Within r2SCAN+U+rVV10, Ca3Fe3SbSi2O14 (#150) (remark: the magnetic order is undecided) is found to have a maximum magnetic moment on an individual atom of 3.84 μ_B, a saturation magnetization of 0.20 T and an energy advantage of parallel spin alignment over the best alternative arrangement of -18 meV per magnetic atom. MgVF5 (C2/c) was studied in r²SCAN (remark: the magnetic order is undecided), where its maximum magnetic moment on an individual atom equals 1.51 μ_B and its saturation magnetization equals 0.27 T. Within r2SCAN+rVV10, eta carbide (Fe2C) is found to have a maximum magnetic moment on an individual atom of 1.93 μ_B, a saturation magnetization of 1.58 T, a magnitude of the spin polarization at the Fermi level of 66 % and an energy advantage of parallel spin alignment over the best alternative arrangement of 10 meV per magnetic atom. Experiment gives Fe2C (ε) a saturation moment per atom of 1.15 μB. HoZrCo4 (#216) was studied in r²SCAN (remark: 4f moments left out), where its maximum magnetic moment on an individual atom equals 1.34 μ_B, its saturation magnetization equals 0.48 T, its magnitude of the spin polarization at the Fermi level equals 23 % and its energy advantage of parallel spin alignment over the best alternative arrangement equals 36 meV per magnetic atom. Within r²SCAN, Ti2VPd (#225) is found to have a maximum magnetic moment on an individual atom of 1.77 μ_B, a saturation magnetization of 0.23 T, a magnitude of the spin polarization at the Fermi level of 36 % and an energy advantage of parallel spin alignment over the best alternative arrangement of 95 meV per magnetic atom. Within r²SCAN, kesterite Ag2FeSnS4 is found to have a maximum magnetic moment on an individual atom of 3.27 μ_B, a saturation magnetization of 0.00 T and an energy advantage of parallel spin alignment over the best alternative arrangement of -12 meV per magnetic atom. ZrAg2 (#139) was studied in r²SCAN, where its maximum magnetic moment on an individual atom equals 0.37 μ_B, its saturation magnetization equals 0.00 T, its magnitude of the spin polarization at the Fermi level equals 0.00 % and its energy advantage of parallel spin alignment over the best alternative arrangement equals -6.5 meV per magnetic atom. Within r²SCAN, Ho2CoC (#71) (remark: 4f moments left out) is found to have a maximum magnetic moment on an individual atom of 1.15 μ_B, a saturation magnetization of 0.00 T, a magnitude of the spin polarization at the Fermi level of 0.00 % and an energy advantage of parallel spin alignment over the best alternative arrangement of -32 meV per magnetic atom.